Calculated properties

PBEsol run on rhombohedral Mg3Y4Bi (R-3m) (remark: without LO-TO splitting) finished: highest Γ-point phonon frequency = 223 cm^-1